Simulation summary

WC predicts that a (0 0 1) slab of Co1 Fe2 Pt1 in Cmcm (4.1 Å thick layer) has a magnetic moment of 2.08 μB/atom.
vdW-DF-cx gives Bi1 Sb1 Te3 in R3m (remark: doubtful: the gap is so narrow that the bands may be crossed or inverted) a calculated band gap of 0.05 eV.
PBEsol gives a two-dimensional crystal of ordered Hf0.5Zr0.5S2 in C2/m (1-layer slab) an ionization potential of 6.40 eV.
PBEsol gives a two-dimensional crystal of gallium(II) selenide (biaxial strain ε∥ = +2%) an electron affinity of 4.14 eV.
RPBE predicts that a neutral Si vacancy (V_{Si}) (site 2 of 2) in Hf1 O8 Si2 Sn1 in I-4m2 (pure-element reservoirs, 36-atom supercell) (remark: doubtful: it includes the strain energy of another functional's geometry) has a formation energy of 12.98 eV.
PBEsol gives a neutral Ti vacancy (V_{Ti}) in ordered Zr0.5Ti0.5N in R-3m (28-atom simulation cell) a mean outward shift of the defect site's first shell of neighbours of 0.108 Å and a largest shift of a host atom of 0.116 Å.
PBE predicts that N substituting for O (site 4 of 4) in MgZn3O4 in Pm (25% N) (remark: doubtful) has a net spin moment of the cell of 0.184 μB and a largest spin moment on one atom of 0.097 μB.
PBEsol gives a (0 1 0) slab of Al3 As1 P1 Sb1 in Cm (8.2 Å thick layer) an electron affinity of 4.35 eV.
MACE-MPA-0 (machine-learned potential) predicts that a neutral Te vacancy (V_{Te}) (site 1 of 4) in ordered W0.75Mo0.25SeTe in Pm (pure-element reservoirs, 24-atom supercell) (remark: doubtful: it includes the strain energy of another functional's geometry) has a formation energy of 1.80 eV.
PBEsol+D3 gives a two-dimensional crystal of 4H-tin(IV) sulfide in P63mc (1-layer slab) an electron affinity of 5.22 eV. In experiments on SnS2 (P-3m1), the electron affinity is 4.2 eV.
r2SCAN gives a F atom occupying an O lattice site (F_{O}) in magnesia in Fm-3m (6.25% F doping) a calculated widest gap near the Fermi level of 5.107 eV and a calculated gap between filled and empty levels of 0.000 eV. Experimentally, undoped MgO (Fm-3m) has a band gap of 7.83 eV.
rSCAN gives ilmenite (TiFeO3) (remark: doubtful: it includes the strain energy of another functional's geometry) a formation energy of -2.59 eV/atom. In the lab, TiFeO3 (R-3) shows a formation enthalpy of -288.5 kcal/mol (ilmenite).
LDA predicts that a two-dimensional crystal of S1 Se1 Ti1 in P3m1 (layer count 4) (remark: doubtful) has a work function of 5.71 eV.
PBEsol gives the (100) surface of InGa2Sb3 in Imm2 (4.4 Å film) an ionization potential of 4.82 eV.
PBE+D3(BJ) predicts that a (0 1 0) slab of Br2 Cl1 Cs1 Ge1 in Cm (4.0 Å thick layer) has an ionization potential of 5.73 eV.
PBE+D3 gives a (0 1 0) slab of Al1 Ga1 N1 P1 in Cm (5.2 Å thick layer) an electron affinity of 3.90 eV.